Computed values

the gas-phase reaction CH3C(CH3)NH → CH3C(CH3)N + H was studied in a collision-limit estimate on ωB97M(2)//PBE0-D3(BJ) with Lindemann falloff (remark: not checked against measurements), where its log10 of an upper bound on the rate constant in s⁻¹ (300 °C, in 100 Pa of N2) equals -17.9.
Within optB88-vdW//rev-vdW-DF2, MoO$_2$Cl* → MoOCl* + O* on the Si-terminated Mo$_3$Si(110) surface (remark: the same calculation in rev-vdW-DF2 missed its lab check; the barrier may be far too high, as the path may not begin at the reactant's lowest pose) is found to have an activation barrier from the adsorbed reactant of 0.80 eV.
the conversion of adsorbed RhCl3 and adsorbed zinc into adsorbed RhCl2 and adsorbed ZnCl on Rh(111) was studied in rev-vdW-DF2, where its Rh-Cl distance in the transition state (breaking bond) equals 2.95 Å, its Cl-Zn distance in the transition state (forming bond) equals 2.92 Å, its magnitude of the transition state's imaginary frequency (rigid slab) equals 70 cm-1, its net Bader charge on the adsorbate in the transition state equals -0.50 e and its zero-point correction to the forward barrier equals -0.01 eV.
O$_{\mathrm{P}}$ in InP (charge 0, spin 1/2, about Td symmetry, nucleus: P with 4 In at 2.56 to 2.57 Å, 8.32 Å from the atom with the most spin, mean of 12 alike) was studied in PBEsol on HSE06 geometries, where its net spin on the atom (in its Voronoi cell) equals 0.007 electrons.
Within RPBE, the fcc Ir Σ7(321)[-111] symmetric tilt GB with Cl solute (solute coverage 1.21 atoms/nm²) (remark: the same calculation in r2SCAN missed its lab check) is found to have a segregation energy from its most stable site in bulk Ir (negative if bound) (most stable site) of -2.05 eV.
Ru(EtCp)2 adsorbed on Ru(10-15) was studied in detailed balance with unit sticking on rev-vdW-DF2 (remark: this method missed its lab check on binding energies), where its log10 of the desorption rate constant in s⁻¹ (200 °C) equals -16.8, its log10 of the desorption rate constant in s⁻¹ (300 °C) equals -10.9 and its log10 of the desorption rate constant in s⁻¹ (400 °C) equals -6.7.
O vacancy decorated with 2 H atoms near the amorphous Al$_2$O$_3$/amorphous InGaZnO$_4$ interface (at a depth of 2.5 Å in amorphous InGaZnO$_4$ from interface 2) was studied in HISS (remark: one site in one model; includes a wider rearrangement of the stack; not checked against measurements), where its binding energy (positive if bound) relative to 2 free H atoms (Fermi level at the CBM of amorphous InGaZnO4) equals 4.98 eV.
Within CCSD(T)//PBE0-D3(BJ), the gas-phase reaction ZnBr2 + H2O → ZnBr(OH) + HBr (remark: not checked against measurements) is found to have a reaction enthalpy at 298 K of 99.8 kJ/mol.
Within r2SCAN, an O atom (bonded to 2 In and 2 Ga; 2.85 Å from the defect) at an O vacancy holding one H (charge +1; as H on metal; the missing O was bonded to 2 In and 1 Zn; nearest metals In at 2.1 Å, In at 2.1 Å, Zn at 2.7 Å, Zn at 3.6 Å and Zn at 3.6 Å) in InGaZnO$_4$ in a low-density amorphous state at 5.53 g/cm³ (remark: not checked against measurements; a learned potential made the glass; without the cell's charged background, about 0.2 eV higher per unit of positive charge; with the core hole its sign may differ) is found to have an initial-state O 1s binding-energy shift (relative to its element's mean in the defect-free film) of 0.06 eV and an initial-state O 1s binding-energy shift (relative to the same atom without the defect) of 0.09 eV.
Within ωB97X-D3(BJ), the product complex of the gas-phase ligand exchange Cu(acac)2 + BH3 → CuH(acac) + BH2OC(CH3)(CHC(CH3)(O)) (doublet; acac: acetylacetonate) is found to have a Cu-O distance (bond that the reaction breaks) of 3.21 Å, a Cu-O Mayer bond order (bond that the reaction breaks) of 0.00, a B-H distance (bond that the reaction breaks) of 3.26 Å, a B-H Mayer bond order (bond that the reaction breaks) of 0.00, a Cu-H distance (bond that the reaction forms) of 1.52 Å and a Cu-H Mayer bond order (bond that the reaction forms) of 0.91.
gaseous ZrCpF2 (name: (cyclopentadienyl)difluorozirconium) was studied in ωB97M-V//ωB97X-D3(BJ), where its Zr 4d share of the extra electron's orbital in the relaxed anion equals 60 %, its Zr 5s share of the extra electron's orbital in the relaxed anion equals 28 %, its C 2p share of the extra electron's orbital in the relaxed anion equals 9 % and its root-mean-square radius of the extra electron's orbital in the relaxed anion equals 2.1 Å.
Within harmonic transition-state theory on RPBE//rev-vdW-DF2, the elementary step RuH(PF$_3$)$_2$* → Ru(PF$_3$)$_2$* + H* on the Ru/Si-terminated (110) surface of RuSi in the CsCl structure type is found to have a log10 of the forward rate constant in s⁻¹ (200 °C) of 7.1, a log10 of the forward rate constant in s⁻¹ (300 °C) of 8.2, a log10 of the forward rate constant in s⁻¹ (400 °C) of 8.9 and a log10 of the backward rate constant in s⁻¹ (300 °C, per site at unit coverages) of 10.3.
La/Na co-substituted Sr$_3$Ti$_2$O$_7$ (Ruddlesden-Popper phase, 2 La and 2 Na replacing Sr in 2 f.u.) (lowest arrangement found, stress-free, space group Cc, the ideal Ruddlesden-Popper cell's axes a ≤ b, single domain at 0 K and fixed strain) was studied in r2SCAN+rVV10 with PBEsol's Born charges and ε∞ (remark: this method missed its lab check; the cell is polar, so this may be a frozen ferroelectric's response), where its lowest principal static permittivity equals 17.0, its middle principal static permittivity equals 66.7 and its highest principal static permittivity equals 75.4.
A C atom (in CF; bonded to F, and to 2 Si and 2 Co of the surface) of reacted CF2 (split into CF (on Co and Si) and F (on Si)) on clean CoSi$_2$(111) with the surface stacking sequence Si/Co/Si (adsorbed at a surface density of 0.91 × 10¹⁴ per cm²) was studied in r2SCAN ΔSCF on r2SCAN+rVV10 geometries (remark: its lab check passed, but had no case like this; other products may be lower), where its core-level C 1s binding energy (from the Fermi level, calibrated to one measured line) equals 284.62 eV.
Within HSE06 ΔSCF on r2SCAN geometries, an As$_{\mathrm{Si}}$-Sn$_{\mathrm{Si}}$ pair in Si (charge +1, atom: Si with 3 Si at 2.35 to 2.36 Å and 1 As at 2.40 Å, 2.4 Å from the defect) (remark: such values missed their lab check; one k-point can split like atoms by about 0.3 eV; the frozen core may make Si's shifts 10 to 20% too large) is found to have a core-level Si 2p binding-energy shift (relative to the perfect crystal) of 0.80 eV.
Within r2SCAN ΔSCF, a hydroxyl's O at interstitial H (charge -1; with two electrons trapped on metals) in amorphous In-Ga-Zn-O (In:Ga:Zn = 10:1:1) (remark: a learned potential made the glass; most sites may ionize in a larger cell; some sites aren't minima in HSE06; most sites include a lasting rearrangement of the glass; most sites are probably less stable than at charge +1) is found to have a scatter (1σ) of the core-level O 1s binding-energy shift (over 17 sites) of 0.48 eV.
Within optB88-vdW//rev-vdW-DF2, the elementary step *N(CH$_3$)$_2$ + *CH$_3$OH → *HN(CH$_3$)$_2$ + *CH$_3$O on the Mo(110) surface (remark: not checked against measurements) is found to have a reaction energy (each species adsorbed separately) of -0.87 eV.
Within ωB97M-V without VV10//ωB97X-D3(BJ), gaseous S2F2 (name: disulfur difluoride) is found to have a dipole moment of 1.45 D.
Within ωB97M-V//ωB97X-D3(BJ), the gas-phase dissociation Te(OH)(OMe)⁻ → Te(OH)⁻ + OCH3 (remark: not checked against measurements) is found to have a dissociation energy at 0 K of 1.59 eV.
Within B2GP-PLYP-D3(BJ)//ωB97X-D3(BJ), the gas-phase EI fragmentation pathway SbH$_2$I + e⁻ → SbHI + H⁺ + 2e⁻ (remark: not checked against measurements) is found to have a thermochemical threshold energy at 0 K of 16.15 eV.
Within scalar-relativistic PBE0, an isolated neutral Fe–Te atom pair (energies in the center-of-mass system, collision at zero impact parameter, lowest state found) (remark: not checked against measurements) is found to have a distance of closest approach (at 1 eV) of 1.846 Å, a distance of closest approach (at 3 eV) of 1.762 Å, a distance of closest approach (at 10 eV) of 1.596 Å, a distance of closest approach (at 30 eV) of 1.381 Å, a distance of closest approach (at 100 eV) of 1.107 Å and a distance of closest approach (at 300 eV) of 0.862 Å.
The Ru-F complex (substitutional Ru and off-center substitutional F on two Al sites) in Al (space group Fm-3m) (supercell with 108 lattice sites) was studied in r2SCAN, where its Ru-F distance (in the most stable configuration found) equals 3.37 Å.
Interstitial Mo in InAl7N8 (space group Cm) (an ordered alloy) was studied in HSE06 (remark: a lower state may be missing; a further charge may be stable; this method missed its lab check), where its highest stable charge equals 4 e and its lowest stable charge equals 0.00 e.
gaseous Ti(MeCp)F3⁺ (doublet, cation of: trifluoro(methylcyclopentadienyl)titanium) was studied in ωB97X-D3(BJ), where its shortest Ti-C distance (center to ligand) equals 2.441 Å, its longest Ti-C distance (center to ligand) equals 2.490 Å, its shortest Ti-F distance (center to ligand) equals 1.729 Å, its longest Ti-F distance (center to ligand) equals 1.734 Å, its smallest F-Ti-F angle equals 105 degrees and its largest F-Ti-F angle equals 110 degrees.
an O vacancy near the interface of amorphous Al2O3 on amorphous InGa3Zn2O8 (1.9 Å into the amorphous Al2O3 from interface 1, at a site bonded to 2 Al + 1 Ga) was studied in HSE06 (remark: one site in one model; one charge is only metastable; a nearby site is lower; a lower state of another sort isn't counted; a lower structure may be missing; this method missed its lab check), where its transition level above valence band of amorphous InGa3Zn2O8 (+2/+1) equals 3.49 eV, its transition level below conduction band of amorphous InGa3Zn2O8 (+2/+1) equals -0.63 eV, its transition level above valence band of amorphous Al2O3 (+2/+1) equals 3.19 eV, its transition level below conduction band of amorphous Al2O3 (+2/+1) equals 2.24 eV, its transition level above valence band of amorphous InGa3Zn2O8 (+2/0) equals 3.24 eV and its transition level below conduction band of amorphous InGa3Zn2O8 (+2/0) equals -0.38 eV.
Within PBEsol (partly with r2SCAN force constants) + T-matrix and Boltzmann transport, H$_{\mathrm{O}}$ in monoclinic O$_2$Zr (3-fold O site, q = +1, no phonon-carrier scattering, isotropic average) (remark: the same calculation in r2SCAN missed its lab check on dopants that give free carriers; the defect's scattering is probably a little low; the host's anharmonic force constants fit less well than usual) is found to have a lattice thermal conductivity at 300 K (1e17 defects/cm³) of 10.7 W/(m K), a lattice thermal conductivity at 300 K (1e18 defects/cm³) of 10.7 W/(m K), a lattice thermal conductivity at 300 K (1e19 defects/cm³) of 10.7 W/(m K), a lattice thermal conductivity at 300 K (1e20 defects/cm³) of 10.1 W/(m K) and a lattice thermal conductivity at 300 K (1e21 defects/cm³) of 7.52 W/(m K).
Nb on Al's site in α-Al2O3 (space group R-3c) (charge +2, no free-carrier scattering, 1e20 defects/cm³, averaged over directions) was studied in PBEsol (partly with r2SCAN force constants) + T-matrix and Boltzmann transport (remark: the same calculation in r2SCAN missed its lab check on dopants that give free carriers; the defect's scattering is probably a little low; may not be converged in the phonon mesh), where its lattice thermal conductivity at 300 K (free paths limited by boundaries to 20 nm) equals 10.1 W/(m K), its lattice thermal conductivity at 300 K (free paths limited by boundaries to 100 nm) equals 15.3 W/(m K) and its lattice thermal conductivity at 300 K (free paths limited by boundaries to 1000 nm) equals 21.7 W/(m K).
An Al atom (bonded to 3 Cl, and to F of the surface) of intact adsorbed AlCl3 on F-terminated α-cristobalite SiO$_2$(101) (4.9 F/nm²) (adsorbed at a surface density of 0.61 × 10¹⁴ per cm²) was studied in PBEsol ΔSCF on r2SCAN+rVV10 geometries (remark: its lab check passed, but had no case like this; its calibration, in a metal, may not carry over), where its core-level Al 2p3/2 binding energy (from the vacuum level of the adsorbate-free surface, calibrated to one measured line) equals 81.26 eV.
Within LAK + Landauer transport, the Σ73 (981)[-111] symmetric tilt grain boundary in fcc Cu (remark: the same calculation in r2SCAN missed its lab check; may include another fault beside the boundary; a lower structure may exist; may depend on the cell's size; the boundary changed form in its last relaxation) is found to have a specific resistance of 0.0565 fΩ m², a mean electron reflection probability of 6.19 % and a Landauer conductance per area of 1.095 ×10¹⁵ S/m².
Within PBEsol ΔSCF on r2SCAN geometries, a C$_{\mathrm{Si}}$-P$_{\mathrm{Si}}$ pair in beta-N$_4$Si$_3$ (charge -3, atom: N with 1 P at 1.53 Å and 1 Si at 1.64 Å, 1.5 Å from the defect) (remark: such values missed their lab check) is found to have a core-level N 1s binding-energy shift (relative to the same site in the perfect crystal) of -2.94 eV and a core-level N 1s binding-energy shift (relative to the mean over N's sites in the perfect crystal) of -2.84 eV.
the gas-phase reaction SnBr4 → SnBr3 + Br was studied in a collision-limit estimate on PBE0-D3(BJ) (remark: not checked against measurements), where its log10 of an upper bound on the high-pressure rate constant in s⁻¹ (200 °C) equals -13.4, its log10 of an upper bound on the high-pressure rate constant in s⁻¹ (300 °C) equals -8.0 and its log10 of an upper bound on the high-pressure rate constant in s⁻¹ (400 °C) equals -4.1.
Within r2SCAN+rVV10, the etch step (*C)3Si(OH) + H2O(g) + H2O(g) → (*C)2Si(OH)2 + *CH + H2O(g) (H2O breaking the Si-C back bond, with a second H2O as the proton's relay) on 4H-SiC(0001) with all surface Si atoms passivated by one OH each (0.98 nm² surface cell) (remark: on the hexagonally stacked one of this polytype's two terraces; the saddle covers only a later part of the step) is found to have a Si-O distance at the transition state (a bond that the reaction forms) of 1.70 Å, a O-H distance at the transition state (a bond that the reaction forms) of 0.98 Å, a C-H distance at the transition state (a bond that the reaction forms) of 1.31 Å, a O-H distance at the transition state (a bond that the reaction breaks, shorter of two) of 1.53 Å, a O-H distance at the transition state (a bond that the reaction breaks, longer of two) of 1.71 Å and a Si-C distance at the transition state (a bond that the reaction breaks) of 1.99 Å.